Calculated properties

crystal, space group, system, theory, remark, result, experiment
4H-copper, P63/mmc, -, TPSS, -, "near-Fermi-level density of states (DOS, window half-width ≈ 0.2 eV) 0.305 states/eV per atom; mean Fermi velocity ⟨vF⟩ 9.877 10⁵ m/s", -
delafossite PdCoO2, -, -4.5% uniaxial strain along [1-100], PBE, doubtful, "near-Fermi-level density of states (DOS, window half-width ≈ 0.2 eV) 0.150 states/eV per atom", -
ordered Ta0.5Nb0.5N, P-6m2, "+3.6% biaxial strain in the (10-10) plane, other dimensions held", PBEsol, -, "near-Fermi-level density of states (DOS, window half-width ≈ 0.2 eV) 0.200 states/eV per atom; mean Fermi velocity ⟨vF⟩ 3.912 10⁵ m/s; strain energy Es 63.16 meV atom⁻¹; direction-averaged in-plane stress σip (positive for tension) 25.45 GPa", -
cubic perovskite BaMoO3, -, -, PBEsol, -, "near-Fermi-level density of states (DOS, window half-width ≈ 0.2 eV) 0.372 states/eV per atom", -
copper(I) gallium oxide, P3m1, -, r2SCAN, -, "near-Fermi-level density of states (DOS, window half-width ≈ 0.2 eV) 0.330 states/eV per atom; mean Fermi velocity ⟨vF⟩ 1.745 10⁵ m/s; spin polarization near EF -59.93 %; largest local magnetic moment (spin contribution) 0.189 μB", -
fcc Ir, Fm-3m, -, PBE, -, "near-Fermi-level density of states (DOS, window half-width ≈ 0.2 eV) 0.961 states/eV per atom; mean Fermi velocity ⟨vF⟩ 7.580 10⁵ m/s; Voigt–Reuss–Hill shear modulus 219.5 GPa; Young's modulus (Voigt–Reuss–Hill average) 544.9 GPa; stiffness matrix element C11 585.0 GPa; stiffness matrix element C12 233.4 GPa", "shear modulus = 209 GPa (fcc), Young's modulus = 510 GPa (in tension), C11 = 580 GPa (fcc, 298 K), C12 = 242 GPa (single crystal, 300 K)"
TiNbSiGe, Pmmm, -, PBE, -, "near-Fermi-level density of states (DOS, window half-width ≈ 0.2 eV) 0.558 states/eV per atom", -
ordered Ta0.5Nb0.5Co2, F-43m, no spin, AM05, -, "near-Fermi-level density of states (DOS, window half-width ≈ 0.2 eV) 1.528 states/eV per atom", -
PdZn, R-3m, -, PBE, -, "near-Fermi-level density of states (DOS, window half-width ≈ 0.2 eV) 0.366 states/eV per atom", -
Pb2ZrRuO6, I4mm, -, WC, -, "near-Fermi-level density of states (DOS, window half-width ≈ 0.2 eV) 0.316 states/eV per atom; spin polarization near EF -68.69 %; largest local magnetic moment (spin contribution) 1.228 μB", -
rock-salt carborundum, Fm-3m, -, revTPSS, -, "near-Fermi-level density of states (DOS, window half-width ≈ 0.2 eV) 0.124 states/eV per atom; E − EZB 628.9 meV atom⁻¹", -
Zr2CoNiIn, Cmmm, -1.5% biaxial strain in the (001) plane, vdW-DF2, -, "near-Fermi-level density of states (DOS, window half-width ≈ 0.2 eV) 0.773 states/eV per atom", -